r2SCAN gives GdDyCu2O2Se2 (P4mm) a net moment without the 4f moments of Dy of 0.00 μB per formula unit.
r2SCAN predicts that Eu2DyNbO6 (I4/m) has a net moment without the 4f moments of Dy of 14 μB per formula unit and a magnetisation without the 4f moments of Dy of 1.17 T.
r2SCAN gives GdDyCu2O2S2 (P4mm) a net moment without the 4f moments of Dy of 0.00 μB per formula unit.
r2SCAN gives CeDyS3 (Pnma) a net moment without the 4f moments of Dy of 1 μB per formula unit and a magnetisation without the 4f moments of Dy of 0.10 T.
r2SCAN predicts that Na4CeDy3S8 (R-3m) has a net moment without the 4f moments of Dy of 1 μB per formula unit and a magnetisation without the 4f moments of Dy of 0.031 T.
r2SCAN+rVV10 gives K3Ce2DySe6 (C2/m) a net moment without the 4f moments of Dy of 0.00 μB per formula unit.
r2SCAN predicts that EuDyPd2In4 (Amm2) has a net moment without the 4f moments of Dy of 7.25 μB per formula unit, a magnetisation without the 4f moments of Dy of 0.47 T and a spin polarisation at Fermi level percent without the 4f moments of Dy of 31.